Computed values

Ge1 Hf2 O8 Si1 (No. 82); PBEsol; formation energy from the elements -2.99 eV atom⁻¹
C1 Mo2 N3 Ru2 (No. 156); LAK (remark: doubtful: it includes the strain energy of another functional's geometry); formation energy from the elements 0.22 eV atom⁻¹